tungsten disilicide (WSi$_{2}$) in I4/mmm, slip along [100] on the (011) plane, interplanar spacing at the slip plane 0.97 Å, 2% biaxial tensile strain in the slip plane
functional: LDA on r2SCAN geometries
remark: not checked against measurements
unstable stacking fault energy (relaxed only along the normal): 1986 mJ/m²

Ni2Si in Pnma, slip by [010] on (001), between atomic planes 0.61 Å apart, axes b < a < c
functional: r2SCAN meta-GGA
remark: not checked against measurements
unstable stacking fault energy (relaxed only along the normal): 1678 mJ/m²
fraction of the slip at the energy's maximum (relaxed only along the normal): 0.5
greatest restoring stress (relaxed only along the normal): 15.78 GPa

ZnSe in F-43m, slip by 1/2[1-10] on (111), in the shuffle set, under 3% compressive strain along the plane's normal, counting the work against that constant stress
functional: HSE06 on r2SCAN geometries
remark: not checked against measurements
unstable stacking fault energy (relaxed only along the normal): 846 mJ/m²

iridium monosilicide (IrSi) in Pnma, slip along [010] on the (101) plane, spacing of the two atomic layers either side of the cut: 1.69 Å, lattice constants in the order b < a < c
functional: LDA on r2SCAN geometries
remark: not checked against measurements
unstable stacking fault energy (also relaxed sideways): 1055 mJ/m²

aluminum nitride (AlN) in P6$_{3}$mc, 1/3[1$\bar{1}$00](0001) slip, glide set, 3% normal compression of the slip plane, enthalpy-type fault energy at the fixed normal stress this strain produces
functional: LDA on r2SCAN geometries
remark: not checked against measurements
unstable stacking fault energy (relaxed only along the normal): 2807 mJ/m²
fault energy after the whole slip (relaxed only along the normal): 304 mJ/m²

indium arsenide (InAs) in P6$_{3}$mc, 1/3[1$\bar{1}$00](0001) slip, glide set
functional: r2SCAN meta-GGA
remark: not checked against measurements
unstable stacking fault energy (relaxed only along the normal): 1031 mJ/m²
fraction of the slip at the energy's maximum (relaxed only along the normal): 0.5
greatest restoring stress (relaxed only along the normal): 13.57 GPa
fault energy after the whole slip (relaxed only along the normal): -14.7 mJ/m²

ZnTe in F-43m, slip by 1/2[1-10] on (111), in the shuffle set, with 10×10²⁰ free electrons per cm³
functional: LDA on r2SCAN geometries
remark: not checked against measurements
unstable stacking fault energy (relaxed only along the normal): 520 mJ/m²

gallium nitride (GaN) in P6$_{3}$mc, 1/3[$\bar{1}$2$\bar{1}$0](10$\bar{1}$0) slip, interplanar spacing at the slip plane 1.82 Å, 2% biaxial tensile strain in the slip plane
functional: HSE06 on r2SCAN geometries
remark: not checked against measurements
unstable stacking fault energy (relaxed only along the normal): 2724 mJ/m²

silicon carbide (SiC) in P6$_{3}$mc, 1/3[2$\bar{1}$$\bar{1}$0](0001) slip, 4H polytype, shuffle set, n = 2×10²⁰ cm⁻³
functional: HSE06 on r2SCAN geometries
remark: not checked against measurements
unstable stacking fault energy (relaxed only along the normal): 4270 mJ/m²

gallium phosphide (GaP) in F$\bar{4}$3m, 1/2[1$\bar{1}$0](111) slip, shuffle set, free-hole concentration of 2×10²⁰ cm⁻³
functional: r2SCAN meta-GGA
remark: not checked against measurements
unstable stacking fault energy (relaxed only along the normal): 1578 mJ/m²
fraction of the slip at the energy's maximum (relaxed only along the normal): 0.5
greatest restoring stress (relaxed only along the normal): 13.76 GPa

aluminum antimonide (AlSb) in F$\bar{4}$3m, 1/6[11$\bar{2}$](111) slip, glide set
functional: LDA on r2SCAN geometries
remark: not checked against measurements
unstable stacking fault energy (relaxed only along the normal): 1127 mJ/m²
fault energy after the whole slip (relaxed only along the normal): 25.2 mJ/m²

NiSi2 in Fm-3m, slip by 1/2[1-10] on (111), between atomic planes 0.78 Å apart, between its closer planes
functional: r2SCAN meta-GGA
remark: not checked against measurements
unstable stacking fault energy (relaxed only along the normal): 2278 mJ/m²
fraction of the slip at the energy's maximum (relaxed only along the normal): 0.5
greatest restoring stress (relaxed only along the normal): 30.05 GPa

magnesium oxide (MgO) in Fm$\bar{3}$m, 1/6[$\bar{1}$$\bar{1}$2](111) slip
functional: PBEsol on r2SCAN geometries
remark: not checked against measurements
unstable stacking fault energy (relaxed only along the normal): 1551 mJ/m²
fault energy after the whole slip (relaxed only along the normal): 1550 mJ/m²

purple plague (AuAl$_{2}$) in Fm$\bar{3}$m, 1/2[1$\bar{1}$0](111) slip, slip between the closely spaced atomic planes, d = 0.87 Å
functional: LDA on r2SCAN geometries
remark: not checked against measurements
unstable stacking fault energy (relaxed only along the normal): 2168 mJ/m²

niobium arsenide (NbAs) in I4$_{1}$md, slip along [1$\bar{1}$0] on the (001) plane, slip between atomic layers separated by 1.97 Å
functional: LDA on r2SCAN geometries
remark: not checked against measurements
unstable stacking fault energy (also relaxed sideways): 1570 mJ/m²

Ir$_{3}$Ta in Pm$\bar{3}$m, 1/6[11$\bar{2}$](111) slip, slip between atomic layers separated by 2.25 Å
functional: PBEsol on r2SCAN geometries
remark: not checked against measurements
unstable stacking fault energy (relaxed only along the normal): 983 mJ/m²
fault energy after the whole slip (relaxed only along the normal): 904 mJ/m²

gallium antimonide (GaSb) in F$\bar{4}$3m, 1/2[1$\bar{1}$0](111) slip, glide set
functional: r2SCAN meta-GGA
remark: not checked against measurements
unstable stacking fault energy (also relaxed sideways): 1114 mJ/m²
fraction of the slip at the energy's maximum (also relaxed sideways): 0.25

Cu$_{3}$Au in Pm$\bar{3}$m, 1/2[1$\bar{1}$0](111) slip, slip between atomic layers separated by 2.16 Å
functional: r2SCAN meta-GGA
remark: not checked against measurements
unstable stacking fault energy (relaxed only along the normal): 520 mJ/m²
fraction of the slip at the energy's maximum (relaxed only along the normal): 0.53
greatest restoring stress (relaxed only along the normal): 5.99 GPa
fault energy after the whole slip (relaxed only along the normal): 138 mJ/m²

Sc in P63/mmc, slip by 1/3[2-1-10] on (0001)
functional: PBEsol on r2SCAN geometries
remark: not checked against measurements
unstable stacking fault energy (relaxed only along the normal): 437 mJ/m²

cadmium telluride (CdTe) in F$\bar{4}$3m, 1/2[1$\bar{1}$0](111) slip, shuffle plane, 3% tension along the slip-plane normal, work done against that constant stress included
functional: PBEsol on r2SCAN geometries
remark: not checked against measurements
unstable stacking fault energy (relaxed only along the normal): 480 mJ/m²

ruthenium (Ru) in P6$_{3}$/mmc, 1/3[$\bar{1}$2$\bar{1}$0](10$\bar{1}$0) slip, 3% tensile strain normal to the plane, including the work done against the constant normal stress
functional: r2SCAN meta-GGA
remark: not checked against measurements
unstable stacking fault energy (relaxed only along the normal): 891 mJ/m²
fraction of the slip at the energy's maximum (relaxed only along the normal): 0.38
greatest restoring stress (relaxed only along the normal): 14.13 GPa

beryllium selenide (BeSe) in F$\bar{4}$3m, 1/2[1$\bar{1}$0](110) slip
functional: HSE06 on r2SCAN geometries
remark: not checked against measurements
unstable stacking fault energy (relaxed only along the normal): 1601 mJ/m²

Pt$_{3}$Ti in Pm$\bar{3}$m, 1/2[1$\bar{1}$0](111) slip, slip between atomic layers separated by 2.26 Å
functional: LDA on r2SCAN geometries
remark: not checked against measurements
unstable stacking fault energy (relaxed only along the normal): 869 mJ/m²
fault energy after the whole slip (relaxed only along the normal): 376 mJ/m²

gallium arsenide (GaAs) in F$\bar{4}$3m, 1/2[1$\bar{1}$0](111) slip, shuffle set, 2% biaxial tensile strain in the slip plane
functional: HSE06 on r2SCAN geometries
remark: not checked against measurements; the cell has little or no gap
unstable stacking fault energy (relaxed only along the normal): 1375 mJ/m²

Os in P63/mmc, slip by 1/3[-1-123] on (11-22)
functional: PBEsol on r2SCAN geometries
remark: not checked against measurements
unstable stacking fault energy (relaxed only along the normal): 3365 mJ/m²

palladium (Pd) in Fm$\bar{3}$m, 1/6[11$\bar{2}$](111) slip, 3% tensile strain normal to the plane, including the work done against the constant normal stress
functional: PBEsol on r2SCAN geometries
remark: not checked against measurements
unstable stacking fault energy (relaxed only along the normal): 194 mJ/m²
fault energy after the whole slip (relaxed only along the normal): 132 mJ/m²

rhenium (Re) in P6$_{3}$/mmc, 1/3[$\bar{1}$2$\bar{1}$0](10$\bar{1}$0) slip, ε$_{∥}$ = +2% (biaxial, in-plane, tension positive)
functional: r2SCAN meta-GGA
remark: not checked against measurements
unstable stacking fault energy (relaxed only along the normal): 1147 mJ/m²
fraction of the slip at the energy's maximum (relaxed only along the normal): 0.5
greatest restoring stress (relaxed only along the normal): 16.88 GPa

indium (In) in I4/mmm, 1/2[11$\bar{1}$](011) slip
functional: r2SCAN meta-GGA
remark: not checked against measurements
unstable stacking fault energy (also relaxed sideways): 47.2 mJ/m²
fraction of the slip at the energy's maximum (also relaxed sideways): 0.37

Zn in P63/mmc, slip by 1/3[-12-10] on (10-11)
functional: PBEsol on r2SCAN geometries
remark: not checked against measurements
unstable stacking fault energy (also relaxed sideways): 489 mJ/m²

IrAl in Pm-3m, slip by 1/2[1-11] on (110), under 2% tensile biaxial strain in the plane
functional: LDA on r2SCAN geometries
remark: not checked against measurements; the energy rises all the way to the end
unstable stacking fault energy (relaxed only along the normal): 1588 mJ/m²

lead selenide (PbSe) in Fm$\bar{3}$m, 1/2[110](001) slip, slip between atomic layers separated by 3.09 Å
functional: PBEsol on r2SCAN geometries
remark: not checked against measurements
unstable stacking fault energy (relaxed only along the normal): 306 mJ/m²

magnesium (Mg) in P6$_{3}$/mmc, 1/3[$\bar{1}$$\bar{1}$23](11$\bar{2}$2) slip
functional: RPBE on r2SCAN geometries
remark: not checked against measurements
unstable stacking fault energy (relaxed only along the normal): 490 mJ/m²